Simulation summary

| Crystal | Symmetry | System | Functional | Remark | Mean electron mass [m_e] |
|---|---|---|---|---|---|
| ScLiAs2O7 | No. 5 | +1.2% uniaxial strain along [100] | PBE | - | 0.58 |
| NaInO2 | R-3m | +2.4% biaxial strain in the (0001) plane, other dimensions held | PBEsol | - | 0.26 |
| AlGa3O6 | No. 8 | +2.4% uniaxial strain along [100] | PBEsol | - | 0.27 |
| SnTiBa2O6 | No. 123 | - | PBEsol | - | 0.39 |
| Cd2SSe | I212121 | -1% biaxial strain in the (001) plane | LDA | - | 0.06 |
| HgZn5S6 | No. 156 | on the lattice of Cd5HgS6 | GLLB-SC | - | 0.14 |
| InGaN2 | P3m1 | +1.5% uniaxial strain along [1-100] | LDA | - | 0.07 |
| TeMoO6 | P4mm | - | PW91 | doubtful: the gap is so narrow that the bands may be inverted | 0.36 |
| CrRb3F6 | No. 139 | - | PBE+U | doubtful | 2.38 |
| SnSi4Ge5 | No. 82 | -0.5% uniaxial strain along [001] | AM05 | doubtful | 0.27 |
| HgZn5Se6 | Pm | +2% biaxial strain in the (001) plane, other dimensions held | mBJ | - | 0.18 |
| Cd2MgSe3 | No. 4 | +0.5% uniaxial strain along [010] | mBJ | - | 0.22 |
| K4SbNbO6 | P3 | - | LDA | doubtful | 1.76 |
| NbBiO4 | No. 65 | - | PBE | - | 0.57 |
| Ga2HgS4 | No. 39 | - | r²SCAN | - | 0.21 |
| NbGaC2 | No. 186 | - | PBEsol | doubtful: the gap is so narrow that the bands may be inverted | 0.41 |